DFT results

Ta2MoN3 (P-62m) / LAK / mean density of states in a window of roughly ±0.4 eV centred on E$_{F}$: 0.523 states/eV per atom
Pd$_{2}$Au$_{3}$Sn$_{2}$ (100) (#12), thickness t = 4.6 Å / HSE06 (remark: doubtful: it includes the strain energy of another functional's geometry) / specific surface energy: 1.02 J/m²
Hf$_{2}$TaNbC$_{4}$ (#139), C-site Si (SiC) (next to 4 Hf, 1 Nb and 1 Ta), substituted fraction x = 1/16 / TM / substitutional energy: 3.78 eV
Sc$_{3}$CoAl$_{3}$Sn$_{2}$ (10$\bar{1}$0) (#189), thickness t = 18.0 Å / vdW-DF3-opt1 / calculated electronic band gap: 0.00 eV
ScIrGa$_{2}$, (110) surface slab, ≈8-Å-thick layer, indices in the ordered crystal's lattice basis / PBEsol / work function φ: 3.60 eV
CaGeO3 wollastonite (P-1) / LMBJ / calculated largest E$_{g}$ near the Fermi energy: 6.160 eV / calculated ε(lowest unoccupied) − ε(highest occupied): 6.160 eV
Co$_{2}$AgAl$_{4}$ (#160), Co-site Pt (PtCo) (3-fold site), substituted fraction x = 1/8 / PBEsol / lattice parameter a: 2.796 Å / unit-cell parameter c: 43.85 Å / average bond length at the dopant site (3 nearest neighbors): 2.472 Å / lattice volume change on a per-atom basis: 1.550 %
Cu$_{2}$HgSiSe$_{4}$ (#31) / HISS / calculated largest E$_{g}$ near the Fermi energy: 1.466 eV / calculated ε(lowest unoccupied) − ε(highest occupied): 1.466 eV
Be$_{12}$Nb (#139), neutral Be monovacancy (VBe) (12-fold site), 52 atoms per supercell / BLYP / mean density of states in a window of roughly ±0.4 eV centred on E$_{F}$: 0.203 states/eV per atom
SrZn$_{3}$ (#59) / HSE06 / mean density of states in a window of roughly ±0.2 eV centred on E$_{F}$: 0.341 states/eV per atom
Ti$_{2}$CuAl (#47), neutral Cu monovacancy (VCu), 32 atoms per supercell / WC / mean density of states in a window of roughly ±0.4 eV centred on E$_{F}$: 0.952 states/eV per atom
Sr4Zn (I4/mmm), neutral Sr vacancy (13-fold site), 25-atom cell / r²SCAN / mean density of states in a window of roughly ±0.4 eV centred on E$_{F}$: 1.119 states/eV per atom
Y5PtTe4 (I4/mmm), (110) surface, 11.9 Å film / vdW-DF-cx / work function φ: 3.01 eV
L12 TaIr3 (Pm-3m), Nb substituting for Ta, 1 in 8 / PBEsol / mean density of states in a window of roughly ±0.4 eV centred on E$_{F}$: 0.415 states/eV per atom
FrBrCl$_{3}$ (#1), neutral Cl monovacancy (VCl) (site 1 of 6), 30 atoms per supercell / PBEsol / calculated ε(lowest unoccupied) − ε(highest occupied): 0.827 eV
PtCoO$_{2}$ (#166), Pt-site Au (AuPt), substituted fraction x = 1/7 / WC (remark: doubtful: the average over energy may be far from the value at the Fermi level itself, and can even change the other way) / mean density of states in a window of roughly ±0.4 eV centred on E$_{F}$: 0.304 states/eV per atom
BaCaAu2 (P4/mmm), (110) surface, 10.6 Å film / r²SCAN+D4 / work function φ: 2.54 eV
Ti$_{4}$Ru$_{3}$Cu (#47), Ti-site Sc (ScTi) (next to 4 Cu and 4 Ru), substituted fraction x = 1/16 / r²SCAN / substitutional energy: 0.17 eV
PtCu$_{8}$ (001) (#139), thickness t = 5.4 Å / r²SCAN / mean NN distance: 2.500 Å / height difference between the highest and lowest nuclei in the film: 3.755 Å / shortest interatomic distance: 2.469 Å
Rb2MgCl2I2 (I4/mmm) / r²SCAN+rVV10 / ΔH$_{f}$: -2.06 eV atom⁻¹
MgHfPt$_{2}$Sb$_{2}$ (#43), neutral antisite Mg on the Pt sublattice (MgPt), relative to the pure elements, supercell of 24 atoms / PBEsol / formation enthalpy: 4.21 eV
TiIrO$_{4}$ (110) (#109), thickness t = 9.3 Å / r²SCAN+rVV10 / electron affinity χ: 6.60 eV
GdRu$_{2}$B$_{2}$ (001) (#70), thickness t = 7.3 Å / r²SCAN / mean density of states in a window of roughly ±0.2 eV centred on E$_{F}$: 0.331 states/eV per atom / degree of spin polarisation around E$_{F}$: 7.47 % / maximum site-projected spin moment: 6.813 μ_B
AgBi$_{2}$S$_{3}$Cl (010) (#11), thickness t = 9.9 Å / LAK / electron affinity χ: 3.87 eV